Calculated properties

* initially bare Ge(100), with buckled dimers (p(2×2)), then modified (added O: 1.6 per nm²), recoil ejection of O from the surface, kick along the outward normal to the O atom, which has 2 O-Ge bonds to the surface and lies 0.10 Å below the highest atom, 1.28 nm² cell at 0 K: r2SCAN molecular dynamics (remark: this method missed its lab check on differences between elements' cohesive energies) recoil energy threshold 6.96 eV, ratio of threshold recoil energy to frozen-atom removal energy 1.13
* Ru (P63/mmc), H-N pair (interstitial H and interstitial N), 96-site supercell, 5.06 Å apart, sharing no host neighbours, H beside 6 Ru, N beside 6 Ru: PBEsol on rescaled r2SCAN geometries (remark: not checked against measurements) binding energy (positive for attraction) -0.015 eV
* free-standing monolayer 1H-MoS2 with one Re_Mo substitutional defect and one adsorbed Zr atom, at the site where it adsorbs: r2SCAN+rVV10 Bader charge of Zr 1.64 e, local magnetic moment on the Zr atom from Hirshfeld partitioning 0.33 μB, spin moment of the whole cell (N↑ − N↓) 1 μB, shortest Zr–S interatomic distance 2.32 Å, shortest Zr–Re interatomic distance 2.69 Å
* zincblende CdTe (F-43m), silver-sodium pair (AgCd–NaCd), charge 0, Cs symmetry, local vibrational mode: the highest of 4 found about its light atoms: PBEsol at r2SCAN's lattice (remark: may lie within the host's longitudinal optical band) harmonic frequency calculated in the 64-atom host supercell with one k-point 159 cm^-1
* N(CH3)2 ligand loss from adsorbed Al(N(CH3)2)3, Al(N(CH3)2)3* → Al(N(CH3)2)2* + N(CH3)2*, on the Al-terminated Ni2Al3(10-11) surface: RPBE//rev-vdW-DF2 (remark: this method puts whole depositions too far uphill) ΔrE for separately adsorbed species -0.21 eV
* a-InGaZnO4 obtained at a quenching rate of 3 K ps⁻¹, O atom (bonded to 4 In; 3.84 Å from the defect) at an O vacancy holding one H (charge +1; as H on metal; the missing O was bonded to 2 In and 2 Zn; nearest metals Zn at 1.9 Å, In at 2.0 Å, Zn at 2.3 Å, In at 2.4 Å and Ga at 3.4 Å): r2SCAN (remark: not checked against measurements; a learned potential made the glass; without the cell's charged background, about 0.2 eV higher per unit of positive charge; with the core hole its sign may differ) initial-state contribution to the O 1s binding energy shift from the average over O atoms in the defect-free film 0.45 eV, initial-state chemical shift of the O 1s XPS binding energy from the same atom's defect-free value 0.04 eV
* near-interface V_Ga at SiO2/GaN(1-100), 6.3 Å inside the GaN layer from interface no. 1, 4-fold N coordination: HSE06 (remark: one site in one model; the defect moves or rebonds away from this site; this method missed its lab check) (+4/+3) charge transition level above the VBM of GaN 0.00 eV, Ec − E(+4/+3), GaN 3.21 eV, (+4/+3) charge transition level above the VBM of amorphous SiO2 0.89 eV, Ec − E(+4/+3), amorphous SiO2 6.58 eV, (+3/0) charge transition level above the VBM of GaN 0.86 eV, Ec − E(+3/0), GaN 2.35 eV
* aqueous conversion of [Sc(H2PO4)2(H2O)4]⁺ (octahedral, singlet, ligand bound by 2 phosphoryl O, protonated at phosphoryl O ×4) to [Sc(H2PO4)2(H2O)4]⁺ (pentagonal bipyramidal, singlet, ligand bound by 3 phosphoryl O, protonated at phosphoryl O ×4), ligand, in any protonation state: phosphate: r2SCAN-D4/SMD//B3LYP-D4 with no outer waters (remark: not checked against measurements) standard-state Gibbs free energy change (25 °C) 5.1 kJ/mol
* reaction Hf(CH3)2(NH3)Cp2* → Hf(CH3)2Cp2* + NH3* on Hf/N-terminated HfN(100): harmonic transition-state theory on optB88-vdW//rev-vdW-DF2 (remark: the same calculation in rev-vdW-DF2 missed its lab check on barriers; an adsorbate's ring lies on the surface, and has nearly left its metal; no saddle was found on the path) log₁₀ of the forward rate constant kf (s⁻¹) at 200 °C 4.7, log₁₀ of the forward rate constant kf (s⁻¹) at 300 °C 6.5, log₁₀ of the forward rate constant kf (s⁻¹) at 400 °C 7.7
* TS-4 in the aqueous H2PO4⁻ etching of silicon nitride, modelled as Si-N bond cleavage in the Si(NH2)F2-NHSiH3 cluster, 3 further explicit waters, etchant at 1 mol/L, associative path; at this point: 2 H transfers: B3LYP-D4/C-PCM internuclear distance of the scissile Si–N bond to the leaving group 1.937 Å, modulus of the imaginary frequency ωi 681 cm^-1
* amorphous In-Ga-Zn oxide (In:Ga:Zn = 1:4:1), O atom (bonded to 2 In and 2 Zn; 3.40 Å from the defect) at interstitial H (charge -1; as H on metal; nearest metals In at 1.8 Å, Ga at 2.2 Å, Ga at 2.5 Å, Ga at 2.7 Å and In at 2.8 Å): LAK on r2SCAN geometries (remark: such values missed their lab check; a learned potential made the glass; usually not the lowest form at this charge; includes a lasting rearrangement of the glass) ¹⁷O quadrupole coupling C_Q (eQV_zz/h) 2.54 MHz
* the reaction Al(CH3CH(CH2)CH3)2(iPr-amd)* → Al(CH3CH(CH2)CH3)2* + iPr-amd* on Al/Cu-terminated η2-CuAl(001) (axes b < c < a), iPr-amd: N,N'-diisopropylacetamidinate: RPBE//rev-vdW-DF2 (remark: this method puts whole depositions too far uphill) ΔrE for separately adsorbed species -1.11 eV
* zinc blende GaN co-doped with 4.17% Zn and 4.17% Ge on the cation sites, relaxed lattice parameters and positions (zero stress), one Ga44Zn2Ge2N48 SQS, no configurational averaging: HSE06 on r2SCAN+rVV10 geometries (remark: this method missed its lab check) theoretical bandgap (counting any defect levels) 2.5 eV
* reaction Si2H6* → 2 SiH3* on Si-terminated tetragonal WSi2(112) precovered with 4.8 CH3 per nm², surface cell area 1.24 nm²: r2SCAN+rVV10//rev-vdW-DF2 (remark: not checked against measurements) ΔrE for separately adsorbed species -0.21 eV
* cleavage of the Ge–O bond of the germanium silicate cluster model GeF3-OSi(OH)3 by HF2⁻ in water, associative attack at 1 molar etchant, with 3 more water molecules included explicitly: LC-ωPBE-D3(BJ)/SMD//B3LYP-D4 (remark: this method missed its lab check) G_rel of the product complex (25 °C, reference: infinitely separated reactants) -86.3 kJ/mol
* beta-Si3N4 (P63/m), interstitial H next to interstitial H, net spin 1 μB at charge -1 and 0 μB at charge -2, in a metastable form at charge -1: r2SCAN (remark: one charge is never the lowest (negative U); the pair isn't bound at some charges) mass-weighted structural difference ΔQ = (Σ mi ΔR_i²)^½ between charge states -1 and -2 1.24 amu^½ Å, maximum atomic displacement between charge states -1 and -2 0.26 Å
* bixbyite In2O3, nitrogen-zinc pair (NO–ZnIn), charge -1, spin 1/2, on the In site with 6 O at a mean 2.19 Å, about C1 symmetry, nucleus: N with 3 In at 2.11 to 2.16 Å, part of the defect and with the most spin: DD-PBE0 on HSE06 geometries ¹⁴N isotropic hyperfine coupling constant 26.5 MHz, axial part b of the ¹⁴N hyperfine interaction (A∥ = a_iso + 2b) 38.8 MHz, quadrupolar coupling constant CQ for nitrogen-14 4.83 MHz, ∫(ρ↑ − ρ↓) dV over the atom's Voronoi cell 0.887 electrons
* Sc2O3 (amorphous), one Ne atom, bottleneck of one cell, d(center–nearest atom) = 2.14 Å in the unperturbed host, guest–host d_min = 2.31 Å for Ne···Sc: transition-state theory on r2SCAN+rVV10 (remark: not checked against measurements; a learned potential made the glass; bonds of the glass change; the gas only turns or shifts at the saddle; uncertain by an order of magnitude or more; a real film may be far more permeable) common logarithm of that cell's permeation coefficient in mol/(m s Pa) for a dilute gas at 25 °C -58.1, common logarithm of that cell's permeation coefficient in mol/(m s Pa) for a dilute gas at 200 °C -41.8, common logarithm of that cell's permeation coefficient in mol/(m s Pa) for a dilute gas at 400 °C -33.5
* one adsorbed Fe atom on the bare (110) surface of NiAl, unreacted adsorbed state: RPBE (remark: the same calculation in r2SCAN+rVV10 missed its lab check) −E_ads, relative to the free atom (positive for stable adsorption) 2.88 eV
* a-Ga-Zn-O (cation ratio Ga:Zn = 2:1), Ga atom (with a share of the trapped electrons; neighbours O at 1.91, 1.91, 2.04 and 2.28 Å; nearest metal Ga at 2.46 Å; 4.2 Å from the defect) at interstitial H (charge -1; as a hydroxyl; nearest metals Zn at 2.4 Å, Ga at 2.4 Å, Ga at 2.4 Å, Zn at 2.5 Å and Ga at 2.6 Å): r2SCAN (remark: such values missed their lab check; a learned potential made the glass; metals trap two of the electrons; includes a lasting rearrangement of the glass) ⁷¹Ga quadrupole coupling constant (C_Q) -24.5 MHz, EFG tensor asymmetry 0.52
* HfZrO4 (Pc), lanthanum-scandium pair (LaHf–ScHf), polar orthorhombic phase, Hf and Zr in alternate (001) planes, charge -1, spin 1/2, about C1 symmetry, nucleus: Hf with 7 O at 2.05 to 2.20 Å, 3.12 Å from the atom with the most spin: r2SCAN on HSE06 geometries (remark: this charge is never the stable one) ∫(ρ↑ − ρ↓) dV over the atom's Voronoi cell -0.006 electrons
* amorphous In-Ga-Zn oxide (In:Ga:Zn = 2:3:1), O atom (bonded to 1 In, 2 Ga and 1 Zn; 2.41 Å from the defect) at an O vacancy with one H 2.1 Å away (charge -1; as H on metal; the missing O was bonded to 1 In and 2 Ga; the metals nearest to the vacant site are Ga at 1.6 Å, Ga at 1.6 Å, In at 2.3 Å, Ga at 3.5 Å and Ga at 3.8 Å): r2SCAN (remark: such values missed their lab check; a learned potential made the glass; metals trap two of the electrons, and in HSE06 such forms are almost never as stable as charge +1; the sign means little, as η is near 1) ¹⁷O quadrupole coupling C_Q (eQV_zz/h) -1.70 MHz, EFG tensor asymmetry 0.99
* surface obtained by adding 3.6 F atoms per nm² to bare Al(111), recoil ejection of AlF from the surface, collective outward surface-normal recoil of 5.645 eV on AlF, 3 Al-Al and 2 Al-F substrate bonds, Al 1.57 Å below the highest atom, 0.83 nm² cell, 0 K, one trajectory: r2SCAN molecular dynamics magnetic moment summed over the atomic spheres of the AlF at 223.54 fs 0.00 μB
* a-In-Ga-O (cation ratio In:Ga = 1:1), O atom (bonded to 1 In and 2 Ga; 3.72 Å from the defect) at interstitial H (charge -1; as a hydroxyl; nearest metals Ga at 2.4 Å, Ga at 2.6 Å, Ga at 2.6 Å, In at 2.7 Å and In at 3.4 Å): r2SCAN (remark: such values missed their lab check; a learned potential made the glass; metals trap two of the electrons, and in HSE06 such forms are almost never as stable as charge +1) ¹⁷O quadrupole coupling C_Q (eQV_zz/h) 5.27 MHz, EFG tensor asymmetry 0.07